{"formula": "C₂₆H₃₀N₂NiO₄P₂S₄", "sg": "P1̄, no. 2", "xc": "r²SCAN+rVV10", "electron mass (at 5° from a) [m_e]": 27}